Relaxed structures from a DFT study of a neutral S atom on As's site in clean GaAs(001)-β2(2×4)

They can include metastable forms and reference structures, such as a clean host or a free molecule. Learned potentials proposed many of the starting structures, and made any amorphous part.

A slab (As87Ga76H24S, net moment 1 μB), relaxed in r2SCAN+rVV10 with the first 56 atoms held:
188
Lattice="15.9741 0 0 0 15.9741 0 0 0 27.5" pbc="T T F"
H 0.833 0 6
H 3.16 0 6
H 7.154 0 6
H 8.82 0 6
H 11.147 0 6
H 15.141 0 6
H 3.16 3.994 6
H 4.827 3.994 6
H 7.154 3.994 6
H 11.147 3.994 6
H 12.814 3.994 6
H 15.141 3.994 6
H 0.833 7.987 6
H 3.16 7.987 6
H 7.154 7.987 6
H 8.82 7.987 6
H 11.147 7.987 6
H 15.141 7.987 6
H 3.16 11.981 6
H 4.827 11.981 6
H 7.154 11.981 6
H 11.147 11.981 6
H 12.814 11.981 6
H 15.141 11.981 6
As 1.997 0 6.994
As 5.99 0 6.994
As 9.984 0 6.994
As 13.977 0 6.994
As 1.997 3.994 6.994
As 5.99 3.994 6.994
As 9.984 3.994 6.994
As 13.977 3.994 6.994
As 1.997 7.987 6.994
As 5.99 7.987 6.994
As 9.984 7.987 6.994
As 13.977 7.987 6.994
As 1.997 11.981 6.994
As 5.99 11.981 6.994
As 9.984 11.981 6.994
As 13.977 11.981 6.994
Ga 1.997 1.997 8.406
Ga 5.99 1.997 8.406
Ga 9.984 1.997 8.406
Ga 13.977 1.997 8.406
Ga 1.997 5.99 8.406
Ga 5.99 5.99 8.406
Ga 9.984 5.99 8.406
Ga 13.977 5.99 8.406
Ga 1.997 9.984 8.406
Ga 5.99 9.984 8.406
Ga 9.984 9.984 8.406
Ga 13.977 9.984 8.406
Ga 1.997 13.977 8.406
Ga 5.99 13.977 8.406
Ga 9.984 13.977 8.406
Ga 13.977 13.977 8.406
As 12 1.949 9.82
As 0.02 2.017 9.82
As 4.007 1.95 9.825
As 8.013 2.019 9.826
As 7.995 5.949 9.813
As 0.022 5.961 9.81
As 4.027 6.023 9.814
As 11.997 6.035 9.81
As 11.999 9.947 9.822
As 0.022 10.013 9.822
As 4.021 9.955 9.839
As 8.002 10.021 9.84
As 8.003 13.948 9.805
As 0.02 13.953 9.809
As 4.015 14.022 9.805
As 11.999 14.026 9.809
Ga 0.097 3.993 11.239
Ga 4.023 3.994 11.186
Ga 12.044 3.995 11.17
Ga 0.053 7.981 11.213
Ga 8.079 7.968 11.191
Ga 0.098 11.992 11.245
Ga 4.022 12.012 11.196
Ga 12.045 11.996 11.177
Ga 0.049 15.965 11.228
Ga 8.048 15.955 11.223
Ga 8.115 3.993 11.254
Ga 4.07 7.972 11.264
Ga 12.088 7.984 11.276
Ga 8.111 12.009 11.262
Ga 4.083 15.958 11.288
Ga 12.093 15.967 11.291
As 2.07 4.018 12.64
As 6.053 3.997 12.561
As 10.101 4.02 12.639
As 14.039 4.007 12.582
S 6.087 7.97 12.646
As 6.051 11.975 12.575
As 10.101 12.025 12.645
As 14.042 12.008 12.591
As 2.067 7.959 12.665
As 10.04 7.96 12.664
As 14.071 7.974 12.697
As 2.068 12.025 12.651
As 2.054 15.938 12.659
As 10.051 15.94 12.654
As 6.08 15.966 12.678
As 14.072 15.952 12.704
Ga 2.096 2.008 14.004
Ga 6.055 2.03 14.048
Ga 10.036 2.008 13.998
Ga 14.057 2.042 14.027
Ga 6.061 5.928 14.035
Ga 2.089 10.01 14
Ga 10.039 10.015 13.996
Ga 14.056 10.04 14.024
Ga 14.052 5.936 14.084
Ga 1.993 5.963 14.126
Ga 10.137 5.964 14.126
Ga 6.053 10.037 14.052
Ga 6.052 13.937 14.062
Ga 14.067 13.929 14.117
Ga 10.13 13.966 14.148
Ga 1.994 13.966 14.161
As 0.117 2.042 15.373
As 4.066 2.026 15.441
As 12.015 2.031 15.369
As 8.059 2.052 15.427
As 4.063 5.955 15.429
As 8.066 5.952 15.424
As 0.115 10.045 15.375
As 4.064 10.028 15.428
As 8.059 10.036 15.42
As 12.015 10.024 15.369
As 4.058 13.92 15.471
As 8.062 13.917 15.454
As 0 5.953 15.593
As 12.127 5.961 15.597
As 0.005 13.946 15.638
As 12.131 13.95 15.614
Ga 4.048 7.992 16.747
Ga 8.069 7.996 16.738
Ga 8.066 0.003 16.75
Ga 12.304 0.125 16.846
Ga 12.296 8.107 16.828
Ga 15.812 8.108 16.811
Ga 4.026 15.961 16.793
Ga 15.863 0.14 16.872
Ga 4.127 3.982 16.936
Ga 7.997 3.992 16.944
Ga 12.212 3.87 16.972
Ga 15.905 3.873 16.981
Ga 12.214 11.857 16.987
Ga 15.951 11.851 17.032
Ga 4.095 11.983 16.997
Ga 7.988 11.984 16.976
As 6.062 0.004 18.083
As 10.16 0.009 18.084
As 1.96 7.987 18.078
As 6.064 7.999 18.07
As 10.156 8.006 18.078
As 1.977 15.933 18.149
As 14.061 0.723 18.441
As 2.091 3.977 18.371
As 10.042 3.987 18.369
As 14.058 8.686 18.426
As 2.091 12.006 18.434
As 10.045 11.977 18.386
As 14.053 3.249 18.489
As 6.065 3.989 18.488
As 14.056 11.211 18.492
As 6.054 11.988 18.518
Ga 2.7 1.841 19.446
Ga 2.664 6.117 19.42
Ga 9.462 6.13 19.425
Ga 2.665 9.857 19.418
Ga 9.445 1.856 19.453
Ga 9.443 9.853 19.457
Ga 9.501 14.125 19.478
Ga 6.068 1.782 19.745
Ga 6.064 6.199 19.71
Ga 6.056 9.778 19.737
Ga 2.23 14.135 19.837
Ga 6.024 14.208 19.757
As 4.116 6.721 21.211
As 8.01 6.72 21.221
As 4.103 9.227 21.217
As 8.002 9.227 21.244
As 8.019 14.72 21.238
As 4.14 1.282 21.263
As 8.019 1.256 21.256
As 4.137 14.755 21.277

A slab (As87Ga76H24S, net moment 1 μB), relaxed in r2SCAN+rVV10 with the first 56 atoms held:
188
Lattice="15.9741 0 0 0 15.9741 0 0 0 27.5" pbc="T T F"
H 0.833 0 6
H 3.16 0 6
H 7.154 0 6
H 8.82 0 6
H 11.147 0 6
H 15.141 0 6
H 3.16 3.994 6
H 4.827 3.994 6
H 7.154 3.994 6
H 11.147 3.994 6
H 12.814 3.994 6
H 15.141 3.994 6
H 0.833 7.987 6
H 3.16 7.987 6
H 7.154 7.987 6
H 8.82 7.987 6
H 11.147 7.987 6
H 15.141 7.987 6
H 3.16 11.981 6
H 4.827 11.981 6
H 7.154 11.981 6
H 11.147 11.981 6
H 12.814 11.981 6
H 15.141 11.981 6
As 1.997 0 6.994
As 5.99 0 6.994
As 9.984 0 6.994
As 13.977 0 6.994
As 1.997 3.994 6.994
As 5.99 3.994 6.994
As 9.984 3.994 6.994
As 13.977 3.994 6.994
As 1.997 7.987 6.994
As 5.99 7.987 6.994
As 9.984 7.987 6.994
As 13.977 7.987 6.994
As 1.997 11.981 6.994
As 5.99 11.981 6.994
As 9.984 11.981 6.994
As 13.977 11.981 6.994
Ga 1.997 1.997 8.406
Ga 5.99 1.997 8.406
Ga 9.984 1.997 8.406
Ga 13.977 1.997 8.406
Ga 1.997 5.99 8.406
Ga 5.99 5.99 8.406
Ga 9.984 5.99 8.406
Ga 13.977 5.99 8.406
Ga 1.997 9.984 8.406
Ga 5.99 9.984 8.406
Ga 9.984 9.984 8.406
Ga 13.977 9.984 8.406
Ga 1.997 13.977 8.406
Ga 5.99 13.977 8.406
Ga 9.984 13.977 8.406
Ga 13.977 13.977 8.406
As 0.02 2.019 9.82
As 4.007 1.953 9.825
As 8.013 2.023 9.826
As 12 1.951 9.82
As 7.993 5.949 9.818
As 0.022 5.957 9.812
As 4.028 6.022 9.818
As 11.998 6.03 9.81
As 11.999 9.942 9.821
As 0.022 10.009 9.821
As 4.018 9.954 9.834
As 8.004 10.022 9.836
As 0.02 13.955 9.809
As 4.015 14.026 9.805
As 8.003 13.952 9.805
As 11.999 14.027 9.809
Ga 0.094 3.991 11.245
Ga 4.028 3.993 11.194
Ga 12.041 3.994 11.177
Ga 0.052 7.976 11.213
Ga 8.081 7.974 11.191
Ga 0.096 11.991 11.237
Ga 4.025 12.01 11.186
Ga 12.042 11.993 11.171
Ga 0.044 15.968 11.228
Ga 8.054 15.961 11.223
Ga 8.116 3.992 11.263
Ga 4.072 7.976 11.263
Ga 12.087 7.979 11.277
Ga 8.116 12.008 11.254
Ga 4.09 15.962 11.288
Ga 12.089 15.969 11.291
As 2.07 4.018 12.645
As 6.055 3.999 12.575
As 10.102 4.016 12.65
As 14.038 4.004 12.591
S 6.083 7.994 12.645
As 2.069 12.021 12.64
As 6.054 11.976 12.561
As 10.1 12.023 12.641
As 14.041 12.004 12.582
As 6.086 -0.001 12.678
As 2.068 7.95 12.666
As 10.04 7.95 12.665
As 14.072 7.964 12.696
As 2.056 15.942 12.654
As 10.053 15.944 12.658
As 14.069 15.959 12.705
Ga 2.093 2.006 14.007
Ga 10.043 2.005 14.019
Ga 14.038 2.042 14.045
Ga 2.086 10.007 13.985
Ga 6.065 10.041 14.037
Ga 10.044 10.009 13.984
Ga 14.052 10.034 14.01
Ga 6.075 13.938 14.048
Ga 6.077 2.031 14.062
Ga 6.073 5.934 14.051
Ga 14.047 5.932 14.097
Ga 1.997 5.957 14.139
Ga 10.132 5.959 14.141
Ga 14.047 13.928 14.1
Ga 2.001 13.964 14.14
Ga 10.128 13.965 14.144
As 0.113 2.045 15.377
As 4.07 2.04 15.438
As 12.011 2.028 15.403
As 4.068 5.942 15.439
As 8.065 5.93 15.444
As 0.115 10.032 15.363
As 4.065 10.007 15.411
As 8.065 10.022 15.41
As 12.018 10.019 15.359
As 4.069 13.924 15.444
As 8.07 2.057 15.452
As 8.068 13.931 15.456
As 0.001 5.946 15.605
As 12.127 5.949 15.608
As 0.002 13.945 15.605
As 12.126 13.952 15.607
Ga 8.081 7.983 16.735
Ga 8.108 0.015 16.782
Ga 15.799 0.123 16.839
Ga 4.06 7.98 16.751
Ga 12.293 8.103 16.818
Ga 15.811 8.105 16.816
Ga 4.067 15.971 16.759
Ga 12.252 0.106 16.882
Ga 4.135 11.969 16.938
Ga 8.006 11.977 16.945
Ga 12.159 3.872 17.024
Ga 15.886 3.864 17.002
Ga 4.145 3.976 16.967
Ga 8.037 3.976 17.003
Ga 12.2 11.857 16.968
Ga 15.896 11.859 16.979
As 1.968 0.016 18.085
As 6.076 0 18.082
As 10.151 0.068 18.149
As 1.969 7.995 18.084
As 6.072 7.979 18.071
As 10.165 8.012 18.073
As 14.049 0.707 18.449
As 10.042 3.937 18.437
As 2.09 3.972 18.384
As 14.054 8.692 18.42
As 2.093 11.959 18.369
As 10.046 11.967 18.372
As 14.04 3.234 18.506
As 6.076 3.963 18.517
As 14.047 11.217 18.479
As 6.066 11.963 18.488
Ga 2.67 6.117 19.43
Ga 9.488 6.109 19.387
Ga 9.452 9.85 19.449
Ga 2.67 14.115 19.424
Ga 9.455 14.129 19.416
Ga 2.669 1.846 19.492
Ga 2.689 9.84 19.455
Ga 6.079 6.18 19.719
Ga 6.072 9.76 19.728
Ga 6.07 14.179 19.727
Ga 6.116 1.751 19.774
Ga 9.886 1.832 19.862
As 4.127 6.717 21.22
As 8.041 6.714 21.193
As 4.133 9.224 21.243
As 8.012 9.22 21.236
As 4.111 14.69 21.23
As 8.006 14.662 21.24
As 4.126 1.224 21.258
As 7.993 1.189 21.301

A slab (As87Ga76H24S, net moment 1 μB), relaxed in r2SCAN+rVV10 with the first 56 atoms held:
188
Lattice="15.9741 0 0 0 15.9741 0 0 0 27.5" pbc="T T F"
H 0.833 0 6
H 3.16 0 6
H 7.154 0 6
H 8.82 0 6
H 11.147 0 6
H 15.141 0 6
H 3.16 3.994 6
H 4.827 3.994 6
H 7.154 3.994 6
H 11.147 3.994 6
H 12.814 3.994 6
H 15.141 3.994 6
H 0.833 7.987 6
H 3.16 7.987 6
H 7.154 7.987 6
H 8.82 7.987 6
H 11.147 7.987 6
H 15.141 7.987 6
H 3.16 11.981 6
H 4.827 11.981 6
H 7.154 11.981 6
H 11.147 11.981 6
H 12.814 11.981 6
H 15.141 11.981 6
As 1.997 0 6.994
As 5.99 0 6.994
As 9.984 0 6.994
As 13.977 0 6.994
As 1.997 3.994 6.994
As 5.99 3.994 6.994
As 9.984 3.994 6.994
As 13.977 3.994 6.994
As 1.997 7.987 6.994
As 5.99 7.987 6.994
As 9.984 7.987 6.994
As 13.977 7.987 6.994
As 1.997 11.981 6.994
As 5.99 11.981 6.994
As 9.984 11.981 6.994
As 13.977 11.981 6.994
Ga 1.997 1.997 8.406
Ga 5.99 1.997 8.406
Ga 9.984 1.997 8.406
Ga 13.977 1.997 8.406
Ga 1.997 5.99 8.406
Ga 5.99 5.99 8.406
Ga 9.984 5.99 8.406
Ga 13.977 5.99 8.406
Ga 1.997 9.984 8.406
Ga 5.99 9.984 8.406
Ga 9.984 9.984 8.406
Ga 13.977 9.984 8.406
Ga 1.997 13.977 8.406
Ga 5.99 13.977 8.406
Ga 9.984 13.977 8.406
Ga 13.977 13.977 8.406
As 12.001 1.946 9.819
As 0.019 2.016 9.82
As 4.008 1.951 9.826
As 8.014 2.019 9.826
As 0.018 5.96 9.81
As 4.016 6.028 9.805
As 8.019 5.957 9.82
As 11.987 6.028 9.819
As 4.009 9.949 9.828
As 11.988 9.949 9.831
As 0.018 10.014 9.822
As 8.027 10.023 9.84
As 8.004 13.95 9.806
As 0.02 13.952 9.809
As 4.015 14.021 9.806
As 11.999 14.026 9.809
Ga 0.106 3.991 11.237
Ga 4.034 4.002 11.181
Ga 12.054 3.985 11.175
Ga 0.044 7.981 11.212
Ga 8.017 7.98 11.198
Ga 0.103 11.993 11.245
Ga 4.035 12.002 11.188
Ga 12.048 12.002 11.183
Ga 0.049 15.963 11.229
Ga 8.048 15.956 11.224
Ga 8.09 3.994 11.255
Ga 4.097 7.973 11.267
Ga 12.118 7.981 11.27
Ga 8.093 12.01 11.265
Ga 4.092 15.958 11.285
Ga 12.091 15.966 11.296
As 2.078 4.022 12.638
As 6.048 3.981 12.582
As 10.096 4.026 12.619
As 14.049 3.999 12.583
As 2.06 7.958 12.646
S 10.053 7.955 12.631
As 2.077 12.02 12.645
As 6.049 11.987 12.592
As 10.095 12.006 12.634
As 14.044 12.01 12.592
As 6.091 7.983 12.689
As 14.065 7.97 12.717
As 2.059 15.939 12.655
As 10.05 15.935 12.657
As 14.072 15.949 12.706
As 6.084 15.965 12.682
Ga 2.1 2.009 13.997
Ga 6.069 2.022 14.049
Ga 10.03 2.011 14.008
Ga 14.051 2.036 14.033
Ga 6.059 5.937 14.03
Ga 2.104 10.003 13.993
Ga 6.063 10.026 14.043
Ga 10.038 10.012 14.012
Ga 14.061 10.047 14.028
Ga 10.132 5.927 14.147
Ga 14.068 5.922 14.088
Ga 2.009 5.972 14.122
Ga 6.072 13.941 14.06
Ga 14.041 13.929 14.122
Ga 2.005 13.963 14.147
Ga 10.132 13.956 14.165
As 0.121 2.045 15.37
As 4.069 2.04 15.436
As 8.064 2.033 15.441
As 12.011 2.022 15.37
As 4.066 5.938 15.444
As 8.064 5.94 15.432
As 0.126 10.037 15.369
As 4.071 10.041 15.439
As 8.063 10.032 15.425
As 12.02 10.001 15.361
As 4.068 13.925 15.462
As 8.07 13.907 15.469
As 0.015 5.954 15.597
As 12.138 5.967 15.581
As 0.004 13.945 15.615
As 12.123 13.946 15.635
Ga 4.062 7.991 16.74
Ga 8.088 7.989 16.736
Ga 4.063 0.001 16.765
Ga 15.806 0.129 16.839
Ga 12.292 8.095 16.835
Ga 15.818 8.108 16.816
Ga 8.111 15.957 16.782
Ga 12.236 0.134 16.886
Ga 12.188 3.863 16.967
Ga 15.902 3.872 16.982
Ga 4.125 3.986 16.95
Ga 8.032 3.976 16.951
Ga 12.131 11.84 17.013
Ga 15.895 11.859 16.995
Ga 4.134 11.982 16.978
Ga 8.061 11.98 17.006
As 1.967 0.008 18.096
As 6.079 0.002 18.082
As 1.973 8.003 18.085
As 6.076 7.996 18.066
As 10.168 7.978 18.082
As 10.149 15.921 18.152
As 14.049 0.728 18.437
As 2.087 3.979 18.387
As 10.058 3.967 18.392
As 14.059 8.681 18.423
As 2.084 11.976 18.399
As 10.052 12.002 18.449
As 14.044 3.256 18.479
As 6.074 3.988 18.482
As 14.031 11.204 18.471
As 6.084 11.984 18.51
Ga 2.671 6.128 19.43
Ga 9.475 6.109 19.43
Ga 9.478 9.852 19.424
Ga 9.444 1.828 19.457
Ga 2.688 1.851 19.466
Ga 2.689 9.849 19.462
Ga 2.647 14.123 19.48
Ga 6.08 1.781 19.742
Ga 6.079 6.196 19.706
Ga 6.087 9.776 19.732
Ga 6.128 14.203 19.753
Ga 9.937 14.14 19.873
As 4.134 6.718 21.217
As 8.021 6.718 21.217
As 4.143 9.225 21.24
As 8.037 9.224 21.22
As 4.131 14.715 21.238
As 4.13 1.251 21.255
As 8 1.278 21.272
As 7.999 14.751 21.288

A slab (As87Ga76H24S, net moment 1 μB), relaxed in r2SCAN+rVV10 with the first 56 atoms held:
188
Lattice="15.9741 0 0 0 15.9741 0 0 0 27.5" pbc="T T F"
H 0.833 0 6
H 3.16 0 6
H 7.154 0 6
H 8.82 0 6
H 11.147 0 6
H 15.141 0 6
H 3.16 3.994 6
H 4.827 3.994 6
H 7.154 3.994 6
H 11.147 3.994 6
H 12.814 3.994 6
H 15.141 3.994 6
H 0.833 7.987 6
H 3.16 7.987 6
H 7.154 7.987 6
H 8.82 7.987 6
H 11.147 7.987 6
H 15.141 7.987 6
H 3.16 11.981 6
H 4.827 11.981 6
H 7.154 11.981 6
H 11.147 11.981 6
H 12.814 11.981 6
H 15.141 11.981 6
As 1.997 0 6.994
As 5.99 0 6.994
As 9.984 0 6.994
As 13.977 0 6.994
As 1.997 3.994 6.994
As 5.99 3.994 6.994
As 9.984 3.994 6.994
As 13.977 3.994 6.994
As 1.997 7.987 6.994
As 5.99 7.987 6.994
As 9.984 7.987 6.994
As 13.977 7.987 6.994
As 1.997 11.981 6.994
As 5.99 11.981 6.994
As 9.984 11.981 6.994
As 13.977 11.981 6.994
Ga 1.997 1.997 8.406
Ga 5.99 1.997 8.406
Ga 9.984 1.997 8.406
Ga 13.977 1.997 8.406
Ga 1.997 5.99 8.406
Ga 5.99 5.99 8.406
Ga 9.984 5.99 8.406
Ga 13.977 5.99 8.406
Ga 1.997 9.984 8.406
Ga 5.99 9.984 8.406
Ga 9.984 9.984 8.406
Ga 13.977 9.984 8.406
Ga 1.997 13.977 8.406
Ga 5.99 13.977 8.406
Ga 9.984 13.977 8.406
Ga 13.977 13.977 8.406
As 4.023 1.949 9.843
As 11.999 1.946 9.822
As 0.021 2.014 9.822
As 7.999 2.015 9.84
As 0.021 5.967 9.81
As 4.029 6.038 9.818
As 7.992 5.967 9.813
As 11.998 6.041 9.81
As 4.007 9.948 9.825
As 12.001 9.944 9.82
As 0.02 10.011 9.82
As 8.013 10.016 9.826
As 0.02 13.949 9.81
As 8.004 13.944 9.805
As 4.015 14.018 9.805
As 11.999 14.022 9.809
Ga 0.106 3.997 11.23
Ga 4.005 4.009 11.169
Ga 8.129 4.008 11.235
Ga 12.036 3.999 11.161
Ga 0.045 7.985 11.221
Ga 8.063 7.983 11.214
Ga 0.101 11.986 11.246
Ga 4.031 11.998 11.194
Ga 12.043 11.99 11.178
Ga 8.059 15.943 11.224
Ga 0.047 15.959 11.227
Ga 4.079 7.987 11.283
Ga 12.097 7.988 11.285
Ga 8.103 11.996 11.259
Ga 4.078 15.945 11.292
Ga 12.097 15.961 11.29
S 6.059 3.999 12.57
As 14.04 4.007 12.579
As 10.056 7.962 12.65
As 2.072 12.016 12.648
As 6.052 11.981 12.584
As 10.097 12.016 12.642
As 14.042 12.004 12.59
As 6.083 0 12.667
As 2.082 4.02 12.657
As 10.09 4.023 12.655
As 2.052 7.962 12.65
As 6.087 7.972 12.652
As 14.072 7.974 12.7
As 2.052 15.929 12.66
As 10.056 15.931 12.655
As 14.073 15.948 12.707
Ga 2.09 1.996 14
Ga 10.046 1.997 13.995
Ga 14.058 2.041 14.022
Ga 6.068 5.968 14.039
Ga 2.097 10.002 14.004
Ga 6.058 10.012 14.045
Ga 10.035 10.005 14
Ga 14.058 10.039 14.029
Ga 6.06 2.007 14.06
Ga 14.054 5.937 14.084
Ga 1.993 5.983 14.127
Ga 10.141 5.985 14.127
Ga 6.054 13.936 14.061
Ga 14.069 13.922 14.118
Ga 10.132 13.953 14.148
Ga 1.996 13.952 14.161
As 0.116 2.043 15.372
As 4.065 2.044 15.43
As 12.02 2.03 15.37
As 8.066 2.068 15.421
As 4.066 5.907 15.426
As 8.071 5.905 15.427
As 0.118 10.045 15.375
As 4.07 10.044 15.435
As 12.015 10.024 15.37
As 8.058 10.051 15.429
As 4.061 13.916 15.468
As 8.064 13.913 15.453
As 0.001 5.952 15.594
As 12.131 5.96 15.599
As 0.008 13.94 15.638
As 12.132 13.945 15.614
Ga 8.059 0.001 16.74
Ga 4.065 7.984 16.714
Ga 8.06 7.988 16.711
Ga 12.305 0.12 16.843
Ga 12.299 8.108 16.829
Ga 15.814 8.109 16.812
Ga 4.04 15.96 16.779
Ga 15.866 0.135 16.867
Ga 12.214 3.869 16.974
Ga 15.908 3.873 16.982
Ga 4.12 3.977 16.962
Ga 8.01 3.986 16.972
Ga 15.954 11.846 17.036
Ga 12.218 11.852 16.99
Ga 4.089 11.979 17.003
Ga 8.001 11.979 16.983
As 6.065 0.004 18.084
As 10.153 0.011 18.073
As 1.978 7.976 18.056
As 6.066 7.99 18.06
As 10.147 7.996 18.06
As 1.989 15.937 18.133
As 14.064 0.718 18.437
As 2.084 3.968 18.388
As 10.055 3.978 18.387
As 14.061 8.684 18.43
As 2.088 12.004 18.443
As 10.053 11.977 18.394
As 14.056 3.244 18.488
As 6.067 3.98 18.5
As 14.058 11.209 18.497
As 6.057 11.986 18.516
Ga 2.666 6.117 19.418
Ga 9.464 6.13 19.424
Ga 2.67 9.847 19.406
Ga 9.44 9.845 19.445
Ga 2.7 1.833 19.454
Ga 9.449 1.848 19.461
Ga 9.504 14.125 19.476
Ga 6.065 6.197 19.709
Ga 6.057 9.773 19.727
Ga 6.068 1.774 19.755
Ga 2.227 14.144 19.833
Ga 6.028 14.2 19.756
As 4.118 6.718 21.21
As 8.011 6.717 21.22
As 4.105 9.223 21.211
As 8.002 9.223 21.237
As 8.023 14.713 21.237
As 8.02 1.247 21.262
As 4.139 1.269 21.27
As 4.141 14.743 21.274

A slab (As87Ga76H24S, net moment 1 μB), relaxed in r2SCAN+rVV10 with the first 56 atoms held:
188
Lattice="15.9741 0 0 0 15.9741 0 0 0 27.5" pbc="T T F"
H 0.833 0 6
H 3.16 0 6
H 7.154 0 6
H 8.82 0 6
H 11.147 0 6
H 15.141 0 6
H 3.16 3.994 6
H 4.827 3.994 6
H 7.154 3.994 6
H 11.147 3.994 6
H 12.814 3.994 6
H 15.141 3.994 6
H 0.833 7.987 6
H 3.16 7.987 6
H 7.154 7.987 6
H 8.82 7.987 6
H 11.147 7.987 6
H 15.141 7.987 6
H 3.16 11.981 6
H 4.827 11.981 6
H 7.154 11.981 6
H 11.147 11.981 6
H 12.814 11.981 6
H 15.141 11.981 6
As 1.997 0 6.994
As 5.99 0 6.994
As 9.984 0 6.994
As 13.977 0 6.994
As 1.997 3.994 6.994
As 5.99 3.994 6.994
As 9.984 3.994 6.994
As 13.977 3.994 6.994
As 1.997 7.987 6.994
As 5.99 7.987 6.994
As 9.984 7.987 6.994
As 13.977 7.987 6.994
As 1.997 11.981 6.994
As 5.99 11.981 6.994
As 9.984 11.981 6.994
As 13.977 11.981 6.994
Ga 1.997 1.997 8.406
Ga 5.99 1.997 8.406
Ga 9.984 1.997 8.406
Ga 13.977 1.997 8.406
Ga 1.997 5.99 8.406
Ga 5.99 5.99 8.406
Ga 9.984 5.99 8.406
Ga 13.977 5.99 8.406
Ga 1.997 9.984 8.406
Ga 5.99 9.984 8.406
Ga 9.984 9.984 8.406
Ga 13.977 9.984 8.406
Ga 1.997 13.977 8.406
Ga 5.99 13.977 8.406
Ga 9.984 13.977 8.406
Ga 13.977 13.977 8.406
As 4.02 1.95 9.837
As 11.999 1.949 9.821
As 0.022 2.017 9.821
As 8 2.017 9.836
As 0.022 5.971 9.811
As 4.03 6.039 9.822
As 7.991 5.97 9.818
As 11.998 6.043 9.811
As 4.008 9.945 9.825
As 12.001 9.941 9.82
As 0.02 10.009 9.82
As 8.013 10.014 9.827
As 0.02 13.947 9.809
As 8.004 13.941 9.805
As 4.015 14.015 9.804
As 11.999 14.02 9.809
Ga 0.105 4 11.229
Ga 4.006 4.006 11.169
Ga 8.131 4.006 11.234
Ga 12.034 4.003 11.163
Ga 0.043 7.987 11.227
Ga 8.065 7.986 11.224
Ga 0.096 11.983 11.246
Ga 4.037 11.993 11.192
Ga 12.039 11.987 11.178
Ga 8.063 15.945 11.216
Ga 0.044 15.959 11.22
Ga 4.084 7.987 11.291
Ga 12.094 7.988 11.29
Ga 8.108 11.992 11.26
Ga 4.08 15.947 11.282
Ga 12.094 15.962 11.285
S 6.058 3.989 12.568
As 14.042 4.017 12.578
As 2.074 12.011 12.642
As 6.056 11.979 12.584
As 10.098 12.009 12.647
As 14.038 11.994 12.591
As 6.085 0.007 12.653
As 2.082 4.028 12.656
As 10.089 4.03 12.657
As 2.054 7.961 12.655
As 6.089 7.977 12.667
As 10.058 7.963 12.66
As 14.07 7.976 12.707
As 2.053 15.93 12.65
As 10.056 15.93 12.651
As 14.072 15.95 12.7
Ga 2.087 1.998 13.986
Ga 6.072 2.012 14.042
Ga 10.049 1.999 13.985
Ga 14.054 2.046 14.01
Ga 2.095 10.004 14.007
Ga 10.044 10.004 14.018
Ga 14.039 10.036 14.045
Ga 6.075 13.942 14.045
Ga 14.049 5.942 14.095
Ga 1.997 5.986 14.137
Ga 6.082 5.969 14.057
Ga 10.139 5.986 14.142
Ga 6.078 10.019 14.06
Ga 14.047 13.92 14.102
Ga 2.004 13.95 14.141
Ga 10.128 13.952 14.145
As 0.116 2.049 15.363
As 12.022 2.036 15.361
As 4.069 2.067 15.409
As 8.07 2.081 15.413
As 4.071 5.92 15.434
As 8.075 5.927 15.45
As 0.115 10.036 15.376
As 4.073 10.032 15.437
As 12.013 10.02 15.403
As 4.072 13.914 15.446
As 8.071 10.048 15.45
As 8.065 13.9 15.453
As 0.003 5.959 15.605
As 12.131 5.966 15.608
As 0.004 13.934 15.606
As 12.127 13.937 15.61
Ga 4.076 0.002 16.72
Ga 8.071 0.003 16.706
Ga 4.08 7.986 16.747
Ga 12.294 0.116 16.819
Ga 15.813 0.119 16.815
Ga 8.1 8.005 16.769
Ga 15.804 8.114 16.837
Ga 12.254 8.097 16.879
Ga 12.202 3.871 16.971
Ga 15.899 3.874 16.981
Ga 4.129 3.988 16.963
Ga 8.02 3.995 16.973
Ga 12.162 11.863 17.028
Ga 15.888 11.855 17.003
Ga 4.137 11.969 16.975
Ga 8.048 11.966 17.011
As 1.985 0.019 18.062
As 6.075 0 18.061
As 10.154 0.036 18.055
As 1.981 8.002 18.072
As 6.078 7.986 18.082
As 10.145 8.053 18.135
As 14.057 0.708 18.42
As 2.087 3.981 18.384
As 10.06 3.991 18.393
As 14.051 8.692 18.448
As 10.051 11.926 18.448
As 2.086 11.957 18.393
As 14.05 3.234 18.481
As 6.069 3.984 18.5
As 14.042 11.218 18.507
As 6.077 11.952 18.515
Ga 9.454 1.864 19.449
Ga 2.672 6.135 19.43
Ga 9.459 6.151 19.426
Ga 2.677 14.112 19.415
Ga 9.487 14.106 19.378
Ga 2.692 1.853 19.453
Ga 2.666 9.831 19.494
Ga 6.075 1.774 19.727
Ga 6.073 6.198 19.736
Ga 6.081 14.172 19.709
Ga 6.114 9.745 19.771
Ga 9.89 9.812 19.855
As 4.135 1.238 21.242
As 8.013 1.235 21.236
As 4.113 6.709 21.235
As 8.009 6.689 21.247
As 4.128 14.707 21.211
As 8.041 14.704 21.188
As 4.127 9.216 21.259
As 7.993 9.189 21.295
